At the scalar-relativistic Hartree-Fock level, the In–Re pair (neutral atoms, isolated) (lowest-energy electronic solution found, vs. two non-interacting atoms) (remark: not checked against measurements; lacks spin-orbit coupling, which matters here) shows a V(r = 1.8 Å) of 12.28 eV, a V(r = 2 Å) of 5.661 eV, a V(r = 2.2 Å) of 2.659 eV and a V(r = 2.4 Å) of 1.174 eV. According to scalar-relativistic ωB97M-V, the In–Lu pair (neutral atoms, isolated) (lowest-energy electronic solution found, vs. two non-interacting atoms) (remark: not checked against measurements) has a V(r = 2.6 Å) of -0.916 eV.